Simulation summary

According to harmonic transition-state theory on RPBE//rev-vdW-DF2, the dissociation of adsorbed MoO2Br2 into adsorbed MoOBr2 and O on Mo/N-terminated β-Mo2N(001) (remark: it probably has a faster way to split; further bonds break past the saddle) has a log10 k_f(200 °C) in s⁻¹ of -3.4, a log10 k_f(300 °C) in s⁻¹ of -0.4, a log10 k_f(400 °C) in s⁻¹ of 1.7, a log10 of the reverse rate coefficient in s⁻¹ per surface site at 300 °C, for unit coverages of the reacting species of 10.4 and a log10 of the reaction probability per gas-surface collision at 300 °C of 0.0. According to transition-state theory on optB88-vdW//r2SCAN+rVV10, the reaction [C5H9O2]* + HfCl4 → Cl* + [C5H9O2]HfCl3 at a full inhibitor layer of pivalic acid (bound by tBuCOOH + OH* → C5H9O2* + H2O; 2.8 per nm²), less one molecule per cell, on amorphous SiO2 with 4.1 OH/nm² (1.45 nm² cell, gas at 10 Pa) (remark: not checked against measurements; one patch of a glass that a learned potential made; the slab has a lower form; with estimated vibrations) has a log10(net TOF / s⁻¹) at 150 °C, without competing reactions of -5.7, a log10(net TOF / s⁻¹) at 250 °C, without competing reactions of -3.5 and a log10(net TOF / s⁻¹) at 350 °C, without competing reactions of -3.0. According to binary-encounter-Bethe (BEB) theory on Hartree-Fock orbitals with an ωB97M-V threshold, gaseous Sn(CH2Ph)Cl3 (name: (benzyl)trichlorotin) (remark: not checked against measurements) has a total cross section for ionization by electron impact at 10 eV of 0.268 Å², a total cross section for ionization by electron impact at 12 eV of 0.971 Å², a total cross section for ionization by electron impact at 15 eV of 3.46 Å², a total cross section for ionization by electron impact at 20 eV of 9.41 Å², a total cross section for ionization by electron impact at 30 eV of 18.0 Å² and a total cross section for ionization by electron impact at 50 eV of 25.1 Å². According to LAK + Landauer transport, the C11b WSi2(110) / about 10 Å of melt-quenched TaN / C11b WSi2(110) junction (the lowest in energy of 3 small samples, listed from the bottom up, close-packed rows parallel) (remark: the same calculation in r2SCAN missed its lab check on sharp joins of pure metals; a learned potential made the glass; sensitive to the cell, as the crystal has few channels) has an areal resistance of 19.4 fΩ m², a mean electron reflection probability of 71.4 % and an area-normalized Landauer conductance of 0.03674 ×10¹⁵ S/m². At the r²SCAN level, Ru_Ni at the Σ5 (310)[001] STGB of CsCl-type NiAl (substituting on the most open Ni site, one solute atom per 0.78 nm²) (remark: not checked against measurements) shows a ΔE_seg from a substitutional site in bulk NiAl (negative = attractive) of -0.40 eV. At the optB88-vdW//r2SCAN+rVV10 level, the reaction Si-H* + Ru(EtCp)(dmpd) → Si-Ru(dmpd)* + EtCpH (with further changes of bonds; Ru(EtCp)(dmpd) = (2,4-dimethylpentadienyl)(ethylcyclopentadienyl)ruthenium) on H/Si(100)-(2×1) at one H per dimer atom (1.18 nm² cell) (remark: not checked against measurements; other bonds change too) shows an overall energy change of reaction from isolated reactants to isolated products of 0.46 eV and a desorption energy of the gaseous by-product of 0.44 eV. According to HSE06 on r2SCAN+rVV10 geometries, a 6-layer stack of BN in Ab Bc Ab Bc Ab Bc stacking (sites lettered from the bottom, anions in capitals) (remark: not checked against measurements) has a VB edge position at K relative to E_vac on the upper side of -6.513 eV, a VBM weight on layer 1 from the bottom of 97 %, a VBM weight on layer 2 from the bottom of 0.00 %, a VBM weight on layer 3 from the bottom of 3 %, a VBM weight on layer 4 from the bottom of 0.00 % and a VBM weight on layer 5 from the bottom of 0.00 %. At the optB88-vdW//r2SCAN+rVV10 level, the reaction [C5H14NSi]* + RuCp2 → C5H5* + [C5H14NSi]Ru(C5H5)* (RuCp2 = bis(cyclopentadienyl)ruthenium) at a full inhibitor layer of (dimethylamino)trimethylsilane (bound by SiMe3(NMe2) → SiC5H14N* + ½ H2; 1.9 per nm²) on bare Ru(0001) (1.57 nm² cell) (remark: not checked against measurements; from a constrained structure, not a true saddle) shows a transition-state level, with the zero of energy at the separated reactants of 2.46 eV and a surface reaction barrier starting from the adsorbed state of 3.12 eV.